First-principles data

Within r²SCAN, Mg2ZrNi9 [R-3m] is found to have a plasma energy of 3.15 eV, a Fermi-surface rms average of vF of 2.53 ×10⁵ m/s, a resistivity–mean free path product (ρλ) of 14.6 ×10⁻¹⁶ Ω m², a lowest plasma frequency ωp of 2.90 eV, a maximum plasma frequency of 3.27 eV and a product of resistivity and electron mean free path along the most favourable axis of 14.2 ×10⁻¹⁶ Ω m².
barium calcium platinum silicide (BaCaPtSi3) [Fmmm, #69] was studied in r²SCAN, where its plasma energy equals 2.93 eV, its Fermi-surface rms average of vF equals 4.43 ×10⁵ m/s, its resistivity–mean free path product (ρλ) equals 27.0 ×10⁻¹⁶ Ω m², its lowest plasma frequency ωp equals 1.65 eV, its maximum plasma frequency equals 3.41 eV and its product of resistivity and electron mean free path along the most favourable axis equals 20.4 ×10⁻¹⁶ Ω m².
Within r²SCAN, La5Au2Ge2 [Cmce] is found to have a plasma energy of 2.05 eV, a Fermi-surface rms average of vF of 2.42 ×10⁵ m/s, a resistivity–mean free path product (ρλ) of 30.7 ×10⁻¹⁶ Ω m², a lowest plasma frequency ωp of 1.74 eV, a maximum plasma frequency of 2.25 eV and a product of resistivity and electron mean free path along the most favourable axis of 26.9 ×10⁻¹⁶ Ω m².
La2RuSn2 intermetallic [C2/m, #12] was studied in r²SCAN, where its plasma energy equals 1.70 eV, its Fermi-surface rms average of vF equals 2.13 ×10⁵ m/s, its resistivity–mean free path product (ρλ) equals 40.0 ×10⁻¹⁶ Ω m², its lowest plasma frequency ωp equals 1.37 eV, its maximum plasma frequency equals 1.85 eV and its product of resistivity and electron mean free path along the most favourable axis equals 34.0 ×10⁻¹⁶ Ω m².
La4Bi2PS [Imma, #74] was studied in r2SCAN+rVV10, where its plasma energy equals 2.60 eV, its Fermi-surface rms average of vF equals 4.70 ×10⁵ m/s, its resistivity–mean free path product (ρλ) equals 36.0 ×10⁻¹⁶ Ω m², its lowest plasma frequency ωp equals 2.55 eV, its maximum plasma frequency equals 2.63 eV and its product of resistivity and electron mean free path along the most favourable axis equals 34.6 ×10⁻¹⁶ Ω m².
uranium zirconium selenide (UZrSe4) [C2/m, #12] was studied in r2SCAN+rVV10, where its plasma energy equals 1.31 eV, its Fermi-surface rms average of vF equals 2.27 ×10⁵ m/s, its resistivity–mean free path product (ρλ) equals 73.6 ×10⁻¹⁶ Ω m², its lowest plasma frequency ωp equals 0.22 eV, its maximum plasma frequency equals 1.76 eV and its product of resistivity and electron mean free path along the most favourable axis equals 45.3 ×10⁻¹⁶ Ω m².
Within r²SCAN, Fe5Pt6Zn [C2/m] is found to have a plasma energy of 5.29 eV, a Fermi-surface rms average of vF of 6.16 ×10⁵ m/s, a resistivity–mean free path product (ρλ) of 14.3 ×10⁻¹⁶ Ω m², a lowest plasma frequency ωp of 4.92 eV, a maximum plasma frequency of 5.48 eV and a product of resistivity and electron mean free path along the most favourable axis of 12.4 ×10⁻¹⁶ Ω m².
Within r²SCAN, Tb6Ni2Ga [Immm] is found to have a plasma energy of 1.94 eV, a Fermi-surface rms average of vF of 2.08 ×10⁵ m/s, a resistivity–mean free path product (ρλ) of 29.7 ×10⁻¹⁶ Ω m², a lowest plasma frequency ωp of 1.57 eV, a maximum plasma frequency of 2.23 eV and a product of resistivity and electron mean free path along the most favourable axis of 23.3 ×10⁻¹⁶ Ω m².